Within r2SCAN+rVV10, melt-quenched amorphous Si₀.₆₆Ca₀.₃₄O₁.₆₆ (remark: a learned potential made the glass) is found to have a density of 2.67 g/cm³.